Ni₂SrAsN (space group #63)
functional: r2SCAN
net magnetic moment μ: 0.00 μB per atom

MnZnTeSe (space group #160)
functional: r²SCAN+rVV10
distance to the convex hull: 37 meV per atom
cohesive energy (E_coh): 3.28 eV atom⁻¹
density: 5.13 g/cm3
SOC-corrected formation energy: -0.690 eV atom⁻¹